First-principles data

triclinic Cl₁₀Cr₂F₂RbTl₃V₂ (P1, #1) by DFT (r2SCAN) => ρ 4.37 g cm⁻³, E_hull (compound itself excluded from the hull) 28 meV per atom, cohesion energy 3.62 eV/atom
orthorhombic CsNb₂O₄ (Pmm2, #25), compare: mixture by RPBE against the same mixture relaxed again => energy above the competing-phase mixture (RPBE) 40 meV per atom
AcSi (Cmcm), (041) surface by r²SCAN+rVV10 => surface energy γ 0.94 J/m²
K2HgAs6O15 (P3) by r²SCAN+rVV10 => calculated energy gap 2.19 eV
Sr7Ag7CuCd(AsO4)8 (Cm) by hybrid DFT (HSE06) => calculated band gap in the presence of spin-orbit coupling 2.22 eV, ρ 5.23 g cm⁻³, E_hull (compound itself excluded from the hull) 30 meV per atom
hexagonal In₂N₂Sn (P6₃/mmc, #194) by DFT (r2SCAN) => volume per atom 17.5 A^3/atom
tetragonal AgS₂Tm (I4₁md, #109) by HSE06 with spin-orbit coupling where it matters, averaged at 300 K, over all directions (remark: without spin-orbit coupling) => ⟨mh*⟩ (HSE06) 0.56 mₑ
cubic C₄Hf₃Sc (Pm-3m, #221) by DFT (r2SCAN) => ρ 10.44 g cm⁻³, E_hull (compound itself excluded from the hull) 49 meV per atom, cohesion energy 7.61 eV/atom, DOS at the Fermi level 0.27 per eV per atom
trigonal CsSe₈Zr₆ (P-3, #147), face: (1 0 0) by DFT (r2SCAN) => (100) surface energy (lowest-energy termination) 0.40 J/m², electron work function ϕ of the (100) facet in its energetically favoured termination 4.23 eV
rhombohedral S₆SbY₃ (R-3, #148) by DD-r²SCANH with spin-orbit coupling => calculated energy gap 2.49 eV
KLaHf2O6 (P21/m) by hybrid DFT (HSE06) => magnetization M 0.00 μB per atom
CdSiP2 (Pca21) by r²SCAN+rVV10 => formation energy -0.28 eV/atom; vs observed: CdSiP2 (I-42d): formation enthalpy = -108.8 kJ/mol
monoclinic Ni₄Pt₅ (C2/m, #12) by DFT (r2SCAN) => ρ 16.61 g cm⁻³, E_hull (compound itself excluded from the hull) 39 meV per atom, cohesion energy 5.31 eV/atom, DOS at the Fermi level 1.07 per eV per atom
trigonal Al₄Ga₂O₉ (P-3c1, #165) by r²SCAN, harmonic => minimum optical phonon frequency at q = 0 (r2SCAN, imaginary given as negative) 118 cm-1, maximum Γ-point phonon frequency ω_max (r²SCAN, no non-analytic term correction) 820 cm-1, lowest wavenumber of the cell-doubling phonons calculated with r2SCAN (negative if imaginary) 63 cm-1, largest imaginary phonon frequency (r2SCAN, given as negative, 0 if none) 0 cm-1, maximum phonon wavenumber at the r2SCAN level 844 cm-1, mean vibrational frequency from the r²SCAN functional 462 cm-1
tetragonal CaGeRu (P4/nmm, #129) by DFT (r2SCAN) => magnetization M 0.00 μB per atom
CaH2 (P-3m1) by HSE06+D3 => calculated energy gap 2.22 eV